Computed values

[DFT-PBEsol] V3W2Al (space group #123): bulk modulus = 211 GPa
[DFT-HSE06] HgSe (mercury selenide) (space group #31), (100) slab, 15.8 Å film: electron affinity = 4.6 eV
[GAM] Nb5Cu (space group P4/mmm), (110) surface, 4.7 Å film: work function = 4.2 eV
[DFT-r2SCAN] Ag5Sn2 (space group #2), Au-for-Ag substitution (AuAg) (next to 8 Ag and 4 Sn), 1 in 20: substitution energy = -0.2 eV